Simulation summary

Within PBEsol, In₃Cu (space group Pm-3m) is found to have a DOS within ~0.2 eV of EF of 0.443 states/eV per atom, an average Fermi velocity of 12.72 10⁵ m/s and a ΔE (vs. P3m1 phase) of 75.94 meV atom⁻¹.

Within LDA, Al₂CuIr (space group Cmme) is found to have a DOS within ~0.2 eV of EF of 0.081 states/eV per atom.

Within r²SCAN+SOC, BaCaTaNbO6 (space group F-43m) (+2% uniaxial strain along [001]) is found to have a DOS within ~0.2 eV of EF of 0.268 states/eV per atom, an energy difference ΔE with respect to the unstrained lattice of 4.901 meV atom⁻¹ and a uniaxial normal stress (compression negative) of 5.810 GPa.

Ti₂NbSiC₄ (space group P3m1) was studied in LDA, where its DOS within ~0.2 eV of EF equals 0.455 states/eV per atom.

Within LDA, K2Ga2S3Se (space group R3m) (on the lattice of Tl2Ga2S3Se) is found to have a DOS within ~0.2 eV of EF of 0.856 states/eV per atom.

NbHfS₃Te (space group P3m1) (+1.5% uniaxial strain along [1-100], other dimensions held) was studied in rev-vdW-DF2, where its DOS within ~0.2 eV of EF equals 0.575 states/eV per atom, its energy difference ΔE with respect to the unstrained lattice equals 1.171 meV atom⁻¹ and its uniaxial normal stress (compression negative) equals 1.540 GPa.

Sn₃GaPd₂Sc₃ (space group P-6) was studied in r2SCAN, where its DOS within ~0.2 eV of EF equals 0.484 states/eV per atom.

Within r2SCAN, D022 trinickel aluminide is found to have a DOS within ~0.2 eV of EF of 1.242 states/eV per atom, an average Fermi velocity of 1.861 10⁵ m/s, an isotropic shear modulus μ (Hill approximation) of 70.57 GPa, a Hill-averaged Young's modulus of 189.5 GPa, an elastic constant C11 of 275.5 GPa and an elastic constant C12 of 134.5 GPa. When Ni3Al (L1_2, Pm-3m) is measured, the shear modulus is 77.3 GPa. When Ni3Al (Pm-3m) is measured, the Young's modulus is 200 GPa.

NiLuSi (space group I4₁md) was studied in PBEsol+SOC, where its DOS within ~0.2 eV of EF equals 0.651 states/eV per atom.

SnSi₈C (space group R3m) was studied in rVV10, where its DOS within ~0.2 eV of EF equals 0.111 states/eV per atom.

Cu₃Ni₃Ti₂ (space group R32) was studied in LDA (VWN), where its DOS within ~0.2 eV of EF equals 0.501 states/eV per atom.

Al₅NiNbTa (space group Pmm2) was studied in optPBE-vdW, where its DOS within ~0.2 eV of EF equals 0.649 states/eV per atom.

Within r2SCAN, ZnNiCoZr (space group F222) (+3% biaxial strain in the (110) plane) is found to have a DOS within ~0.2 eV of EF of 0.551 states/eV per atom, an average Fermi velocity of 3.697 10⁵ m/s, an energy difference ΔE with respect to the unstrained lattice of 19.61 meV atom⁻¹ and an average of the two in-plane principal stresses (tension taken as positive) of 7.899 GPa.

A15 PdV₃ was studied in r²SCAN+rVV10, where its DOS within ~0.2 eV of EF equals 1.493 states/eV per atom.

Within WC, Mo4AuGeC2 (space group P-6m2) is found to have a DOS within ~0.2 eV of EF of 0.574 states/eV per atom.

Within r2SCAN, ordered Sn₀.₅Ge₀.₅ (space group Amm2) (-0.5% uniaxial strain along [100]) is found to have a DOS within ~0.2 eV of EF of 0.365 states/eV per atom and a uniaxial normal stress (compression negative) of -0.369 GPa.